rutile SnO2 in P42/mnm, Ca on Sn's site, charge -1, spin 1/2, about Cs symmetry, nucleus: Ca with 6 O at 2.19 to 2.37 Å, part of the defect, 2.37 Å from the atom with the most spin
functional: PBEsol on HSE06 geometries
eQV_zz/h for ⁴³Ca: -3.09 MHz
net spin within the atom's Voronoi cell: -0.004 electrons